First-principles data

Calculations on ordered Mg$_{0.25}$Cd$_{0.5}$Hg$_{0.25}$Se (Pmm2) (-1.5% uniaxial strain along [010]) with MACE-MPA-0 (machine-learned potential) yield a strain energy E$_{s}$ of 0.845 meV per atom and a uniaxial stress (tension positive) of -0.611 GPa.